Computed values

Substitutional F on the O site neighboring F at an interstitial site in bixbyite In₂O₃ (charge +1, spin 1/2, about C1 symmetry, nucleus: In with 6 O at 2.11 to 2.21 Å, 4.52 Å from the atom with the most spin) was studied in PBEsol on HSE06 geometries (remark: the isotropic part lacks core polarization), where its isotropic ¹¹⁵In hyperfine coupling a equals -130 MHz and its axial ¹¹⁵In hyperfine coupling b (A∥ = a + 2b) equals 4.56 MHz.